| Crystal | Symmetry | Case | Method | Result |
|---|---|---|---|---|
| SnZnSSe | P3m1 | +3% biaxial strain in the (0001) plane, other dimensions held | DD-RSH-CAM | calculated band gap 1.47 eV |
| ordered Ga₀.₅Al₀.₅Se | No. 187 | biaxially strained by -3% in the (0001) plane | rMGGAC | mh* (harmonic average over directions) 0.589 m0; median ħω of optical transitions 6.072 eV |